DFT results

monoclinic Li$_2$Ba$_2$GdSb$_3$ in C2/c, monoclinic
functional: the learned potential PET-OMATPES, at its own relaxed structure and not DFT's
volume, as a learned potential alone relaxes it: 31.24 Å³ per atom
formation energy, as a learned potential alone relaxes it: -1.127 eV per atom
energy above rivals, as a learned potential alone relaxes it: 107 meV per atom

Mn7O12 in P-1
functional: r²SCAN+U
calculated least direct gap: 1.48 eV

orthorhombic Ba$_2$SiO$_4$
functional: hybrid DFT (HSE06)
formation energy: -3.09 eV/atom
experiment: formation enthalpy = -2272.3 kJ/mol (orthorhombic, 298 K)

trigonal LaOsTcO$_6$ in P312, trigonal
functional: r²SCAN+rVV10
density: 7.12 g/cm³
energy above competing phases: 36 meV/atom
cohesive energy: 6.17 eV/atom

ZnNi₃YB in P6/mmm
functional: DFT (r2SCAN)
volume: 12.7 Å³/atom

tetragonal Li$_2$CuGa in P4/nmm, tetragonal
functional: DFT (r2SCAN)
formation energy: -0.16 eV/atom

hexagonal NbBeB in P6$_3$/mmc, hexagonal
functional: PBEsol, harmonic
lowest optical phonon at Γ (negative if imaginary) by PBEsol: 225 cm⁻¹
highest phonon at Γ without the LO shift by PBEsol: 831 cm⁻¹
lowest phonon among the waves that double the cell (negative if imaginary) by PBEsol: 154 cm⁻¹
most imaginary phonon (negative, or 0 if there is none) by PBEsol: 0 cm⁻¹
top of the phonon spectrum by PBEsol: 860 cm⁻¹
mean phonon frequency by PBEsol: 489 cm⁻¹

tetragonal HfNb$_2$Si in I$\bar{4}$, tetragonal
functional: DFT (r2SCAN)
Young's modulus: 201 GPa